## Pt4B (R-3m), (0001) surface, 15.8 Å film
DFT (PBEsol) results
electronic DOS in a window of about ±0.2 eV centered on the Fermi energy: 0.720 states/eV per atom

## V4CrMn (P4/mmm)
HSE06 hybrid DFT results
electronic DOS in a window of about ±0.2 eV centered on the Fermi energy: 0.579 states/eV per atom

## tetragonal AuAgIn₄ (P4/mmm)
r2SCAN+SOC results
electronic DOS in a window of about ±0.2 eV centered on the Fermi energy: 0.338 states/eV per atom

## hafnium nitride, (112̄0) surface slab, about 8 Å thick
HSE12 results
electronic DOS in a window of about ±0.2 eV centered on the Fermi energy: 0.201 states/eV per atom

## Y3Sc2 (C2/c), (001) surface, 12.4 Å film
DFT (PBEsol) results
electronic DOS in a window of about ±0.2 eV centered on the Fermi energy: 1.885 states/eV per atom

## Ca3AgIn2 (P4/mmm), (110) surface, 5.2 Å film
DFT (PBEsol) results
remark: doubtful
electronic DOS in a window of about ±0.2 eV centered on the Fermi energy: 0.624 states/eV per atom

## orthorhombic V₃B₄ (Immm), (010) facet, 7.5 Å film
DFT (PBEsol) results
electronic DOS in a window of about ±0.2 eV centered on the Fermi energy: 0.697 states/eV per atom

## ScZnIn (P63mc), (11-20) surface, 4.5 Å film
HISS results
electronic DOS in a window of about ±0.2 eV centered on the Fermi energy: 0.426 states/eV per atom